Calculated properties

SnPb4Se5 (space group R-3m), +2.4% uniaxial strain along [1-100], other dimensions held / PBEsol / strain-induced change in total energy: 4.167 meV atom⁻¹ / uniaxial stress (+ tensile, − compressive): 2.012 GPa
C3GeSi2 (space group No. 8), (100) in-plane biaxial strain of +0.8% / r2SCAN / strain-induced change in total energy: 2.395 meV atom⁻¹ / mean biaxial stress (tension positive): 4.505 GPa
CeNi2P2 (space group No. 139), (100) in-plane biaxial strain of +0.8% / PET-OMat-S (machine-learned potential) / strain-induced change in total energy: 1.287 meV atom⁻¹ / mean biaxial stress (tension positive): 1.772 GPa
Ta5Rh (space group Cmmm), +3% uniaxial strain along [100] / r2SCAN / strain-induced change in total energy: 7.238 meV atom⁻¹ / uniaxial stress (+ tensile, − compressive): 4.800 GPa
GeHf5Sn2Zr (space group No. 38), uniaxial strain ε = +2.4% along [010] / SevenNet-0 (machine-learned potential) / strain-induced change in total energy: 2.235 meV atom⁻¹ / uniaxial stress (+ tensile, − compressive): 1.433 GPa
BC3Ga4V8 (space group No. 160), (0001) in-plane biaxial strain of -1.6% / PET-MAD-S 1.6 (machine-learned potential) / strain-induced change in total energy: 5.164 meV atom⁻¹ / mean biaxial stress (tension positive): -4.388 GPa
δ-vanadyl phosphate, ε = +2% along [001], all other strain components zero / PET-MAD-S 1.6 (machine-learned potential) / strain-induced change in total energy: 3.052 meV atom⁻¹ / uniaxial stress (+ tensile, − compressive): 3.715 GPa
Hf2Ir3Ni3 (space group Pmmm), +1.5% biaxial strain in the (010) plane / MACE-MPA-0 (machine-learned potential) / strain-induced change in total energy: 6.537 meV atom⁻¹ / mean biaxial stress (tension positive): 4.673 GPa